Computed values

HgAsOSe [C2] was studied in r2SCAN (remark: doubtful: it relaxed to a cell whose proportions differ from the given one's by over 8%), where its me* equals 1.08 m_e. KY2FeO6 [R-3] was studied in PBEsol (remark: doubtful), where its me* equals 2.46 m_e. Within SOGGA, NaHgBiBr3Cl3 [P1] is found to have a me* of 1.54 m_e. Within r2SCAN, CaZn5Te6 [P3m1] is found to have a me* of 0.13 m_e. LiTaO2 [P63/mmc] was studied in mTASK, where its me* equals 1.45 m_e. SbAsTe3 [Cm] was studied in HSE06+D3(BJ), where its me* equals 0.19 m_e. Within r2SCAN, CaSnSSe [Pmm2] (remark: doubtful: the gap is so narrow that the bands may be inverted) is found to have a me* of 0.20 m_e. Ir4Sb4TeSe3 [R3] was studied in mBEEF (remark: doubtful), where its me* equals 0.64 m_e.